DFT results

Formula	Symmetry	Method	Remark	Formation energy [eV per atom]
yttrium manganate	R3	GGA-PBE	not the ground state	-2.6